Computed values

Q: What does r2SCAN+rVV10 give for an α-In2Se3-type monolayer of AlInTe3 (Te-Al-Te-In-Te from the bottom) (the polar form is the one with its fourfold metal below, uniform polarization reversal at fixed lattice, at the transition state) (remark: not checked against measurements)?
A: The length of the shortest Al–Te bond at the 6-coordinated Al site is 2.72 Å, the longest Al–Te bond distance at the 6-coordinate Al site is 3.67 Å, the length of the shortest In–Te bond at the 4-coordinated In site is 2.74 Å and the longest In–Te bond distance at the 4-coordinate In site is 2.85 Å.